According to DFT-r2SCAN, orthorhombic Li7U2N6 (Cmmm) has a volume of 13.7 Å³ per atom. According to DFT-r2SCAN, trigonal Cu3Co2V2O10 (P-3m1) has a largest atomic moment of 2.44 μB and a magnetisation of 0.00 T. At the DFT-r2SCAN level, BaCaTi2O6 (R3m) shows a density of 4.97 g/cm³, an energy above competing phases of 50 meV/atom and a cohesive energy of 6.43 eV/atom. At the DFT-HSE06 level, orthorhombic LiYSiO4 (Pnma) shows a computed least direct gap of 6.68 eV, a density of 3.72 g/cm³ and an energy above competing phases of 15 meV/atom. According to DFT-r2SCAN, monoclinic Tl2TeI6 (P2_1/c) has a bulk modulus of 12 GPa. At the the free ion's multiplets level, EuTaO4 (C2/c) shows a free f ion's effective moment at 300 K of 3.1 μB. According to HSEsol, Zn3PI2Br (Pm) has a computed band gap of 2.61 eV. According to DFT-PBE, cubic UTc2Sb (Fm-3m) has a density of 12.50 g/cm³, an energy above competing phases of 91 meV/atom, a cohesive energy of 5.74 eV/atom and a states at Fermi level of 1.69 per eV per atom. At the r2SCAN+U level, tetragonal CaCrF4 (I4/mcm) shows a volume of 13.0 Å³ per atom. According to an optimally tuned hybrid (PBE-based), rhombohedral NaMgAs (R-3m) has a tuned share of exact exchange at short range of 32.3 % and a spread of the Wannier function that it's tuned on of 3.22 Å². At the DFT-r2SCAN level, tetragonal VNi6Si (P4/mmm) shows a volume of 10.6 Å³ per atom. According to DFT-r2SCAN, orthorhombic Ba3CdN (Cmcm) has a density of 5.07 g/cm³, a cohesive energy of 2.78 eV/atom and a states at Fermi level of 0.468 per eV per atom. At the r2SCAN+rVV10 level, monoclinic potassium tetrafluoroargentate(II) shows a formation energy of -2.33 eV per atom. According to DFT-PBEsol, orthorhombic Pt2Be (Cmcm) has a density of 17.53 g/cm³ and a states at Fermi level of 0.43 per eV per atom. According to DFT-PBE, hexagonal YAgSn (P-62m) has a volume of 23.9 Å³ per atom. According to DFT-r2SCAN, cubic Co2NiSi (F-43m) has a formation energy of -0.22 eV per atom.